rev-vdW-DF2 predicts that NiPSe3 (R3) (-1.5% biaxial strain in the (0001) plane) has a largest local spin magnetic moment μ_spin of 0.887 μ_B, a strain energy of 4.478 meV per atom and an avg. in-plane stress (+ = tension) of -2.283 GPa.